Simulation summary

## TiAlCo2 (P4/mmm, no. 123)
r2SCAN+SOC results
remark: doubtful
TiCo–AlCo mixing energy (Pm-3m endmembers as reference): -44.37 meV/atom